crystal; system; method; remark; result
isolated neutral Rh–Ag atom pair; lowest electronic state found, relative to the separate atoms; scalar-relativistic ωB97M-V; not checked against measurements; "E_int at R = 0.35 Å 8365.0 eV; E_int at R = 0.4 Å 5731.1 eV; E_int at R = 0.45 Å 4096.7 eV; E_int at R = 0.5 Å 3028.2 eV; E_int at R = 0.6 Å 1728.6 eV; E_int at R = 0.7 Å 993.4 eV"
isolated neutral H–C atom pair; lowest electronic state found, relative to the separate atoms; scalar-relativistic LDA; not checked against measurements; "E_int at R = 0.05 Å 1334.6 eV; E_int at R = 0.07 Å 868.0 eV; E_int at R = 0.1 Å 535.6 eV; E_int at R = 0.125 Å 390.1 eV; E_int at R = 0.15 Å 298.1 eV; E_int at R = 0.2 Å 189.8 eV"